Calculations on neutral Al<sub>Hf</sub> in tetragonal Hf<sub>2</sub>IrAl<sub>8</sub> (P4/mmm, #123) (33-atom supercell, elemental reference states) with LDA (remark: doubtful: it includes the strain energy of another functional's geometry) yield an energy of formation of 1.98 eV.
With r2SCAN, we obtain for a neutral Mg-on-Pd antisite (site 1 of 4) in MgPd9Cu2 (P4/mmm) (48-atom cell, from the pure elements) an energy of formation of -0.83 eV.
With rVV10, we obtain for neutral V<sub>S</sub> (site 2 of 3) in trigonal Ga<sub>7</sub>AlSe<sub>5</sub>S<sub>3</sub> (P3m1, #156) (48-atom supercell, elemental reference states) an energy of formation of 3.15 eV.
With PBEsol, we obtain for neutral Sb<sub>Sn</sub> in rhombohedral Pd<sub>3</sub>AuSn<sub>2</sub>Sb<sub>6</sub> (R-3, #148) (24-atom supercell, elemental reference states) an energy of formation of -0.17 eV.